DFT results

clean (100) surface of TiN, reaction Ru(PhEt)(Et-chd) → Ru(PhEt)* + Et-chd* (Ru(PhEt)(Et-chd) = (1-ethyl-1,4-cyclohexadiene)(ethylbenzene)ruthenium) at a full inhibitor layer of butylphosphonic acid (bound by BuPO3H2 → PC4H10O3* + ½ H2; 5.6 per nm²), 1.78 nm² supercell by r2SCAN+rVV10 (remark: not checked against measurements; a structure isn't fully relaxed; a surface atom is drawn up, over an unknown barrier; from a constrained structure, not a true saddle; its electronic state is in doubt) -> transition-state energy (relative to the separated reactants) 10.34 eV, activation barrier (from the adsorbed state) 10.86 eV, shift of the transition-state energy by the inhibitor (inhibited less uninhibited surface, each at its best site) 10.23 eV
clean tungsten (110) surface, reaction Hf(NMe2)4 → C8H23HfN4* + H* (by C-H scission; Hf(NMe2)4 = tetrakis(dimethylamido)hafnium) at a full inhibitor layer of thiophene (bound by thiophene → C4H4S*; 2.7 per nm²), less one molecule per cell,, 1.48 nm² supercell by rev-vdW-DF2//r2SCAN+rVV10 (remark: not checked against measurements) -> transition-state energy (relative to the separated reactants) -0.29 eV, activation barrier (from the adsorbed state) 0.65 eV, shift of the transition-state energy by the inhibitor (inhibited less uninhibited surface, each at its best site) 2.75 eV, reaction energy (from the separated reactants to the adsorbed products) -1.28 eV
amorphous SiO2 with 4.1 OH per nm², reaction [C2H3O2]* + AlMe2(OiPr) → Me* + [C2H3O2]AlMe(OiPr) (AlMe2(OiPr) = isopropoxodimethylaluminium) at a full inhibitor layer of acetic acid (bound by AcOH + OH* → C2H3O2* + H2O; 3.4 per nm²), less one molecule per cell,, 1.45 nm² cell by HSE06-D3(BJ)//r2SCAN+rVV10 (remark: not checked against measurements; a higher saddle may lie on the way; an unconfirmed saddle; one patch of a glass that a learned potential made; the slab has a lower form) -> transition-state energy (relative to the separated reactants) 0.23 eV, activation barrier (from the adsorbed state) 1.61 eV
a-Si3N4 with an areal density of 4.3 per nm² for NH2 and 4.3 per nm² for NH, reaction [C2H3O2]* + MoF6 → F* + [C2H3O2]MoF5 at a full inhibitor layer of acetic acid (bound by AcOH + NH2* → C2H3O2* + NH3; 4.3 per nm²), 1.16 nm² supercell by rev-vdW-DF2//r2SCAN+rVV10 (remark: not checked against measurements; from a constrained structure, not a true saddle; its edge-sharing tetrahedra may be unusually reactive; one patch of a glass that a learned potential made; the slab has a lower form) -> transition-state energy (relative to the separated reactants) 0.77 eV, activation barrier (from the adsorbed state) 1.22 eV